Simulation summary

homogeneous gas reaction in which SiH$_{3}$N(CH$_{3}$)$_{2}$ and SiCl$_{4}$ swap ligands to yield SiH$_{2}$ClN(CH$_{3}$)$_{2}$ and SiHCl$_{3}$ | r2SCAN-D4//ωB97X-D3(BJ) (remark: not checked against measurements) | 298 K reaction enthalpy -26.4 kJ/mol
ZrO$_{2}$:Mg (6.25 cat%) in the monoclinic P21/c phase with compensating V_O on 3.12% of sites, σ = 0, single SQS configuration, Zr$_{30}$Mg$_{2}$O$_{62}$ | r2SCAN+rVV10 (remark: not checked against measurements) | min(a$_{pc}$, b$_{pc}$, c$_{pc}$) 5.143 Å | second-longest pseudocubic lattice parameter 5.183 Å | maximum pseudocubic lattice parameter 5.309 Å
α-Al$_{2}$O$_{3}$(0001) (hydroxylated, bridging OH: 15.3 nm⁻²), band of the symmetric Mo-F stretch of F bonded to Mo (mixed with the bend of OH bonded to two Al; one mode per cell) at the reacting site after the step O-H* + O-MoF5* → (O)2MoF4* + HF (earlier: MoF6 binds at O-H and loses F as HF), supercell cross-section 1.4 nm² | DFT-PBEsol (remark: not checked against measurements; the product may have lower forms; less sure, as it couples to atoms that were held; rough, from few k-points) | in-plane infrared intensity I$_{x}$ + I$_{y}$ per cell 200 km/mol
L12 MgAg3 (space group Pm-3m), r2SCAN structure | r2SCAN + SOC + Boltzmann transport with a constant mean free path (remark: the same calculation in r2SCAN missed its lab check) | Hall carrier concentration n$_{H}$ at 295 K (from the magnitude of the mean R$_{H}$) 19.6 ×10²² cm⁻³ | Hall mobility per nm of mean free path at 295 K 0.369 cm² V⁻¹ s⁻¹
YCBr (space group C2/m), r2SCAN structure, axes b < a < c | PBEsol + Boltzmann transport with a constant mean free path (remark: not checked against measurements; without dispersion, so weakly bound layers or chains may lie too far apart) | three-axis average of the transverse orbital MR at a field-mean free path product of 100 T nm 0.94 % | three-axis average of the transverse orbital MR at a field-mean free path product of 1000 T nm 38 % | relative resistivity change from orbital motion in a longitudinal magnetic field, averaged over three axes at Bℓ = 100 T nm 0.69 % | relative resistivity change from orbital motion in a longitudinal magnetic field, averaged over three axes at Bℓ = 1000 T nm 19 %
adsorbed NH$_{2}$ on bare Cu(111), molecular adsorption, coverage 1.14 nm⁻² | r2SCAN+rVV10 (remark: this method missed its lab check) | E$_{ads}$ (negative for stable adsorption) -2.53 eV
isolated Ca⁰–Ge⁰ atom pair, lowest electronic state found, relative to the separated-atom limit | scalar-relativistic r2SCAN (remark: not checked against measurements) | interatomic potential at 1.1 Å 68.97 eV | interatomic potential at 1.2 Å 45.17 eV | interatomic potential at 1.3 Å 29.67 eV | interatomic potential at 1.4 Å 19.59 eV | interatomic potential at 1.5 Å 13.00 eV | interatomic potential at 1.6 Å 8.620 eV
clean (0001) facet of Ru, reaction Ru(tmm)(CO)3 → C7H5O3Ru* + H* (by C-H scission; Ru(tmm)(CO)3 = tricarbonyl(trimethylenemethane)ruthenium) at a full inhibitor layer of bis(dimethylamino)dimethylsilane (bound by SiMe2(NMe2)2 → SiC6H17N2* + ½ H2; 1.9 per nm²), in-plane cell area 1.57 nm², pressure of the gas 10 Pa | transition-state theory on rev-vdW-DF2//r2SCAN+rVV10 (remark: not checked against measurements; an unconfirmed saddle; assumes that the H is carried off; the inhibitors move aside, over an unknown barrier; with estimated vibrations) | log10 of the net rate per site in s⁻¹ at 150 °C, ignoring competing reactions -8.5 | log10 of the net rate per site in s⁻¹ at 250 °C, ignoring competing reactions -7.1 | log10 of the net rate per site in s⁻¹ at 350 °C, ignoring competing reactions -6.2
dissociative electron attachment to gas-phase C$_{5}$F$_{12}$ yielding CF$_{3}$CF$_{2}$CFCF$_{2}$CF$_{3}$⁻ + F, parent molecule: perfluoropentane | PBE0-D3(BJ)//ωB97X-D3(BJ) (remark: not checked against measurements) | 0 K thermochemical threshold energy 2.07 eV
gas-phase reaction Ge(OMe)2 → GeH(OMe) + HCHO | CCSD(T)//PBE0-D3(BJ) (remark: not checked against measurements) | ΔH_298K for the reaction 189.0 kJ/mol
(0001) surface of β-Si$_{3}$N$_{4}$ covered with NH$_{2}$ (6.0 nm⁻²) and NH (6.0 nm⁻²), reaction N-H* + AlMe2(OiPr) → N-AlMe2* + iPrOH (first ligand exchange), slab area 1.50 nm² per cell | RPBE//r2SCAN+rVV10 (remark: not checked against measurements) | ΔE$_{ads}$ of the pre-reaction complex (negative when bound) -0.41 eV | ΔE$_{rxn}$ (separated reactants → separated products) 0.56 eV | energy of reaction ΔE$_{r}$ at the most favourable site studied (reactants and products both separated) 0.76 eV | ΔE (separated reactants → adsorbed products, before desorption) 0.24 eV | gaseous product desorption energy 0.32 eV
the gas-phase dissociative ionization e⁻ + RuCl4 → RuCl3 + Cl⁺ + 2 e⁻ | B2GP-PLYP-D3(BJ)//ωB97X-D3(BJ) (remark: not checked against measurements; a ground state's spin is unsure) | 0 K thermochemical threshold energy 15.50 eV